First-principles data

r2SCAN+rVV10 run on VPS3 (P-31m), orbitals: P S V finished: V d-projected weight of the lowest unoccupied states in a free-standing layer = 27 %